DFT results

Calculations on InScSb2O8 (space group C2/c, No. 15) with r2SCAN meta-GGA yield a net magnetization of 0.0 μB per atom.